Simulation summary

When Cs2PuI2Cl4 in C2/m, no. 12 is calculated with r2SCAN+rVV10, the electron mass 17° off the ab-plane normal is 6.1 m_e and the effective electron mass in the b direction is 17 m_e.
When CsNaMnCl6 in P312, no. 149 is calculated with r2SCAN+U+rVV10, the effective mass of conduction electrons within the a–b plane is 9.9 m_e and the electron mass parallel to the c-axis is 9.1 m_e.
We ran r2SCAN+U+rVV10 on CoInCl6 in C2, no. 5 and found that its electron effective mass at 8° from [101] is 2.0 m_e, its effective electron mass in the b direction is 5.8 m_e and its electron effective mass at 7° from [10−1] is 18 m_e.
When SrSe4Br6 in P-1, no. 2 is calculated with r2SCAN+rVV10, the electron effective mass at 18° from [1−10] is 0.59 m_e, the electron mass 22° off the a-axis is 1.6 m_e and the electron mass 2° off the ab-plane normal is 9.2 m_e.
We ran r2SCAN+rVV10 on Cu2MgSnTe4 in I-42m, no. 121 and found that its effective mass of conduction electrons within the a–b plane is 0.24 m_e and its electron mass parallel to the c-axis is 0.30 m_e.
When anti-Ruddlesden–Popper Ca4As2O in I4/mmm is calculated with DFT-r2SCAN, the effective mass of conduction electrons within the a–b plane is 0.24 m_e and the electron mass parallel to the c-axis is 1.1 m_e.
When C22H28N4O6 in P-1 is calculated with r2SCAN+rVV10, the electron mass 4° off the a-axis is 1.5 m_e and the effective electron mass at 7° to the c direction is 3.2 m_e.
We ran DFT-r2SCAN on Sr4RhO6 in R-3c, no. 167 and found that its effective mass of conduction electrons within the a–b plane is 5.5 m_e and its electron mass parallel to the c-axis is 5.3 m_e.